- zircon-type ZrSiO₄, Alᵢ: r2SCAN distance from the Al atom to its nearest neighbour, O (charge +3) 1.82 Å, distance from the Al atom to its nearest neighbour, O (charge +1) 1.69 Å, distance from the Al atom to its nearest neighbour, O (charge 0) 1.70 Å
- gaseous ZrEt4, name: tetraethylzirconium: binary-encounter-Bethe (BEB) theory on Hartree-Fock orbitals with an ωB97M-V threshold (remark: not checked against measurements) electron-impact ionization rate coefficient (Maxwellian electrons, kT = 2 eV) 1.3e-15 m³/s
- interstitial O near the interface of Al2SiO5 on GaN(0001), 3.1 Å into the amorphous Al2SiO5 from interface 2, the N face, (000-1), of GaN against Al2SiO5, bonded to 1 Al + 1 O at charge +1, bonded to 1 Al + 1 Si at charge -2: HISS (remark: one site in one model; a metastable level in HSE06; includes a wider rearrangement of the stack; the defect moves or rebonds away from this site; the same calculation in HSE06 missed its lab check) transition level above valence band of GaN (-1/-2) 2.16 eV
- pristine Mo(110), band of the up-and-down vibration of H bonded to three Mo (mixed with the in-plane vibration of H bonded to three Mo; one mode per cell) at the reacting site after the step aniline → NHPh* + H* (aniline dissociates at a bond to H), cell covering 1.1 square nanometres: rev-vdW-DF2 (remark: such values missed their lab check in r2SCAN+rVV10; the product may have lower forms) harmonic wavenumber 1134 cm-1
- monoclinic HfO2 (P21/c), La on Hf's site next to Lu on Hf's site, charge -1, spin 1/2, about C1 symmetry, nucleus: Hf with 7 O at 2.01 to 2.32 Å, 2.07 Å from the atom with the most spin: HSE06 (remark: this charge is never the stable one) net spin on the atom (in its Voronoi cell) -0.015 electrons, net s spin on the atom (in its PAW sphere) -0.001 electrons, net p spin on the atom (in its PAW sphere) -0.001 electrons, net d spin on the atom (in its PAW sphere) -0.015 electrons
- amorphous oxide of In and Zn in the atomic ratio 1:2, O atom (bonded to 2 In and 1 Zn; to 2 In and 2 Zn without the defect; 3.26 Å from the defect) at an O vacancy holding one H (charge -1; as H on metal; the missing O was bonded to 3 In and 2 Zn; nearest metals In at 1.8 Å, Zn at 2.1 Å, In at 2.3 Å, In at 2.8 Å and Zn at 2.9 Å): LAK on r²SCAN geometries (remark: such values missed their lab check; a learned potential made the glass; it may ionize in a larger cell; metals trap two of the electrons, and in HSE06 such forms are almost never as stable as charge +1) quadrupole coupling C_Q of ¹⁷O 5.05 MHz
- N migration toward the Al-terminated (100) face of NiAl from below, 4.5 N/nm² adlayer (3 per cell), initial state: weakest-bound atom at its most stable site up to 2.15 Å deep, final state: at its most stable surface site, others adsorbed throughout: BEEF-vdW on rescaled rev-vdW-DF2 geometries (remark: not checked against measurements) overall barrier (without zero-point energy) 0.01 eV
- InP, Cr_In, spin state with total moment 3 μB for defect charge 0 and 4 μB for defect charge -1: HSE06 (remark: such values missed their lab check) emission width at 0 K (electron capture at charge 0) 0.14 eV, emission width at 0 K (hole capture at charge -1) 0.14 eV
- Zn replacing Co at the coincident-site interface formed by Si-terminated CoSi₂(111) and Ta-terminated WC-type TaN(0001), solute at an Co site, 1.1 Å from the interface plane, 0.86 nm² of interface per solute atom, matching 7:12 surface unit cells, rotated 10.9°, TaN at -2.2% and -2.2% strain: r2SCAN (remark: not checked against measurements; an idealized interface, with no sites tried inside the TaN) segregation energy from a substitutional site in bulk CoSi2 (negative if bound) -0.08 eV
- BiSbTe3 (P2/m), F on Te's site, an ordered alloy, on the 1e site with 2 Sb + 4 Bi neighbours at a mean 3.23 Å, with the pure elements as reservoirs: r²SCAN+rVV10 with HSE06 band edges (remark: an unsure finite-size correction; not checked against measurements) formation energy with Fermi level in mid gap -1.96 eV, most stable charge with Fermi level in mid gap 1 e
- cubic diamond (C), Al_C–V_C complex, charge state -1, total spin 1, approximate point group D3d: DD-PBE0 on HSE06 geometries net spin on all the Al atoms 0.05 electrons, net spin on all the C atoms 1.95 electrons
- F diffusion into the Rh(100) surface, 1.7 fluorine atoms per square nanometre, from its most stable site on the surface to its most stable site 2.15 to 4.3 Å down: r²SCAN+rVV10 on rescaled rev-vdW-DF2 geometries (remark: not checked against measurements; the saddle leads to a state with a displaced host atom) overall barrier (without zero-point energy) 5.40 eV
- pristine Ir(111), band of the rock of CH3 bonded to Ga (mixed with the rock of CH3 bonded to Ir; the highest in wavenumber of 3 such; one mode per cell) at the reacting site after the step GaMe3 → GaMe2* + Me*, cell covering 1.0 square nanometres: PBEsol (remark: such values missed their lab check in r2SCAN+rVV10; the product may have lower forms) harmonic wavenumber 738 cm-1
- alpha-quartz SiO₂ (P3₂21), S_O–V_Si complex, charge +1, spin 1/2, about C1 symmetry, nucleus: S with 2 O at 1.57 to 1.59 Å, part of the defect and with the most spin: DD-PBE0 on HSE06 geometries (remark: this charge is never the stable one; the isotropic part lacks core polarization) isotropic ³³S hyperfine coupling a 127 MHz, axial ³³S hyperfine coupling b (A∥ = a + 2b) 70.2 MHz
- a-InGaZnO₄ (low density, 4.75 g/cc), O atom (neighbours In at 2.08 Å (which has 4 O), In at 2.09 Å (5 O), In at 2.13 Å (3 O); 2.43 Å from the defect) at an O vacancy (charge 0; the missing O was bonded to 2 In and 1 Ga; nearest metals In at 1.5 Å, Ga at 1.7 Å, Zn at 2.5 Å, In at 2.7 Å and Ga at 3.0 Å): HSE06 ΔSCF on r²SCAN geometries (remark: not checked against measurements; a learned potential made the glass; includes a lasting rearrangement of the glass) core-level O 1s binding-energy shift (relative to its element's mean in the defect-free film) -0.13 eV
- wurtzite AlN alloyed with Zn and Sn at 12.5% and 12.5% of the cation sites, respectively, zero stress, single Al₃₆Zn₆Sn₆N₄₈ SQS, homogeneous polarization switching via the nonpolar h-BN-like phase: r²SCAN+rVV10 (remark: not checked against measurements) switching barrier 272.2 meV per formula unit, energy of the reversed state relative to the start, with the dopants left in place -6.8 meV per formula unit, spontaneous polarization (half the charge switched along c) 130.3 μC/cm²
- WF₅···GeH₃F product complex formed by gas-phase abstraction from WF₆ by GeH₃, spin-1/2 state: ωB97M-V//ωB97X-D3(BJ) (remark: not checked against measurements; strong spin-orbit coupling is left out) enthalpy at 298 K relative to the separated reactants -129.8 kJ/mol
- O vacancy capturing one H in amorphous In-Si-O (In:Si = 5:1), averaged over sites: HSE06 (relaxed in HSE06) (remark: a learned potential made the glass; not checked against measurements; in r2SCAN it would probably ionise first at some sites) lowest single-hop barrier (charge +1, from H on metal to a hydroxyl) 1.19 eV, lowest single-hop barrier (charge +1, H moves among the metals) 1.36 eV
- bare GaN(10-10) surface, C atom (bonded to H, N and C; one of 2 alike) of intact adsorbed pyridine, at a coverage of 1.01/nm²: PBEsol ΔSCF on r²SCAN+rVV10 geometries (remark: its lab check passed, but had no case like this; less sure, as electrons probably drifted into a level that the hole pulls down) core-level C 1s binding energy (from the vacuum level of the adsorbate-free surface, calibrated to one measured line) 291.40 eV
- the gas-phase ligand exchange Co(CH2CHCH2)(CO)3 + SiH(CH3)3 → CoH(CO)3 + Si(CH2CHCH2)(CH3)3: transition-state theory with Eckart tunneling on r²SCAN-D4//ωB97X-D3(BJ) (remark: not checked against measurements) log10 of the rate constant in cm³ molecule⁻¹ s⁻¹ (100 °C, high-pressure limit) -35.7, log10 of the rate constant in cm³ molecule⁻¹ s⁻¹ (200 °C, high-pressure limit) -31.4, log10 of the rate constant in cm³ molecule⁻¹ s⁻¹ (300 °C, high-pressure limit) -28.6, log10 of the rate constant in cm³ molecule⁻¹ s⁻¹ (400 °C, high-pressure limit) -26.6
- α-AlF3(01-12) with one added AlF3 unit, reaction Al(THF)* + THF(g) → Al(THF)2* at the added Al atom (originally bonded to 5 F), 1.92 nm² cell: ωB97M-V//r²SCAN+rVV10 (remark: not checked against measurements; a state may be metastable) reaction energy of the ligand's uptake -1.63 eV
- GeH(GeH₃)₂-GeH₃ + H₂O₂ reaction in water (Ge–Ge bond oxidation, Ge cluster model), extra explicit H2O: 3, etchant: 1 mol/L, mechanism: one-step oxidation: r²SCAN-D4/SMD//B3LYP-D4 (remark: this method missed its lab check; another saddle is lower in this method; ωB97M-V's barriers for Ge and SiGe are far above those from measured etch rates) Gibbs energy barrier at 25 °C (largest rise from the reactants or any minimum reached first) 139.7 kJ/mol, log10 of the Eyring rate per bond in s⁻¹ (25 °C, 1 mol/L of etchant) -11.7
- hydrogen-terminated germanium (111) with one Ge-H bond per top-layer atom, etch step (*Ge)3GeCl + Cl2(g) → (*Ge)2GeCl2 + *GeCl (Cl2 breaking the Ge-Ge back bond), computational cell spanning 1.25 nm² in the surface plane: transition-state theory on rev-vdW-DF2//r²SCAN+rVV10 (remark: r2SCAN+rVV10 missed its lab check on barriers; a lower path may exist) log10 of the rate of crossing the barrier in s⁻¹ (from the gas at 1 Torr, per free site, 25 °C) -3.7, log10 of the rate of crossing the barrier in s⁻¹ (from the gas at 1 Torr, per free site, 250 °C) -1.0, log10 of the rate of crossing the barrier in s⁻¹ (from the gas at 1 Torr, per free site, 600 °C) 0.6, log10 of the rate constant of crossing the barrier in s⁻¹ (from the adsorbed state, 25 °C) 1.9, log10 of the rate constant of crossing the barrier in s⁻¹ (from the adsorbed state, 250 °C) 6.4, log10 of the rate constant of crossing the barrier in s⁻¹ (from the adsorbed state, 600 °C) 8.7
- ZnCl₂* → ZnCl* + Cl* on Ru(0001) precovered with 15.7 Zn/nm², 1.02 nm² of surface per periodic cell: r²SCAN+rVV10//rev-vdW-DF2 (remark: this method puts whole depositions too far uphill) reaction energy (each species adsorbed separately) -0.21 eV